Computed values

RPBE gives Al substituting for Ta at the (11-22) twin boundary in WC-type TaN (one solute atom per 0.84 nm²) (remark: not checked against measurements; the solute relaxes over 1 Å off that site) an impurity segregation energy at the most favourable site with respect to a substitutional lattice site in bulk TaN (negative = exothermic) of -1.58 eV.